| formula | symmetry | case | functional | result | experiment |
|---|---|---|---|---|---|
| hexagonal diamond silicon | P6$_3$/mmc | - | PBE | density 2.284 g/cc; mean nearest-neighbour distance 2.363 Å; cell parameter a 3.850 Å; cell parameter along the c axis 6.363 Å; smallest separation between any silicon atom and another atom 2.363 Å | a = 3.8, c = 6.28 Å (δ-Si, α-La type, decompressed from β-Si); Si (cubic, Fd-3m): density 2.33 g/cm³ (298 K) |
| ordered Sc$_{0.5}$In$_{0.5}$N | R$\bar{3}$m | +2% biaxial (0001) strain at constant perpendicular cell length | PBE | lowest zone-centre optic mode frequency (negative when imaginary) 109.5 1/cm; average high-frequency dielectric constant 9.638 | - |
| NbCu | R$\bar{3}$m | - | revPBE | N(E) within ~0.2 eV of E$_F$ 0.902 states/eV per atom; mean magnitude of the group velocity on the Fermi surface 5.211 10⁵ m/s | - |
| NaOsCa$_2$O$_6$ | Fm$\bar{3}$m | - | PBE | N(E) within ~0.2 eV of E$_F$ 0.457 states/eV per atom; spin polarization near the Fermi level 28.62 %; largest on-site spin moment 0.334 Bohr magnetons | - |
| WSTe | P3m1 | lattice fixed to that of HfSTe | rVV10 | lowest zone-centre optic mode frequency (negative when imaginary) 49.77 1/cm | - |
| rock-salt magnesium oxide | - | uniaxial [111] strain of -1.5% | rSCAN | electron effective mass m* 0.35 m₀ | - |
| PbSiAs$_2$ | R3m | - | PBE+D3(BJ) | N(E) within ~0.2 eV of E$_F$ 0.182 states/eV per atom; mean magnitude of the group velocity on the Fermi surface 4.078 10⁵ m/s | - |
| ZrSi2O6 | C222 | +1.5% biaxial strain in the (010) plane | PBEsol | computed E$_{gap}$ 5.0 eV | - |
| tin | Pm$\bar{3}$m | pressure: 0.5 GPa | WC | electronic density of states at the Fermi level N(E$_F$) 0.570 states/eV per atom; Hill shear modulus 13.94 GPa; isotropic Young's modulus in the Voigt–Reuss–Hill (VRH) scheme 38.68 GPa; elastic stiffness coefficient c$_{11}$ 132.9 GPa; elastic stiffness coefficient c$_{12}$ 19.37 GPa; elastic stiffness coefficient c$_{44}$ 2.33 GPa | Sn (I41/amd) at ambient pressure: shear modulus 20.8 GPa; Sn (β, I41/amd) at ambient pressure: Young's modulus 50 GPa (298 K) |
| CsKNiF$_4$ | P4/mmm | - | PBE+U | cell parameter a 4.169 Å; cell parameter along the c axis 14.28 Å | - |
| zinc chloride | R$\bar{3}$m | lattice fixed to that of MnCl$_2$ | rev-vdW-DF2 | computed E$_g$^dir 3.831 eV | - |
| LiBiHf$_2$O$_6$ | C2/m | under biaxial strain of -1.6% in the (001) plane | MACE-MPA-0+D3(BJ) (machine-learned potential) | cell volume per atom 15 A^3/atom | - |